Calculations on InAu3Sn in Pmmn with SevenNet-l3i5 (machine-learned potential) yield an E_f of -0.17 eV per atom. Calculations on rhombohedral ZrLa6O12 in #148 with DFT-HSE06 yield a DOS near EF (about ±0.4 eV) of 0.845 states/eV per atom. With DFT-r2SCAN, we obtain for a (110) film of CaPdBi (about 7 Å thick, with Y for the outermost Ca) a work function Φ of 4.10 eV. Calculations on pyrite-type lead(IV) oxide(001) in #205 (8.1 Å thick layer) with DFT-HSE06 (remark: doubtful: it includes the strain energy of another functional's geometry) yield an E_surf of 1.01 J/m². Calculations on Y substituting for Ti in tetragonal SrTiO3 in I4/mcm (1 in 8) with DFT-HSE06 (remark: doubtful) yield a total magnetic moment per cell of 0.999 Bohr magnetons. With DFT-HSE06, we obtain for Si_P (site 2 of 2) in monoclinic ordered ZnSnP1.5As0.5 in #5 (with 8.33% silicon) a theoretical maximum gap around the Fermi energy of 1.070 eV and a theoretical energy of the lowest unoccupied state relative to the highest occupied state of 0.000 eV. With AM05, we obtain for orthorhombic sodium hydrogen fluoride in #58 a theoretical maximum gap around the Fermi energy of 7.409 eV and a theoretical energy of the lowest unoccupied state relative to the highest occupied state of 7.409 eV. Calculations on Pb substituting for Sn (3-fold site) in SnSTe in R3m (1 in 8) with AM05 yield a DOS near EF (about ±0.4 eV) of 0.328 states/eV per atom.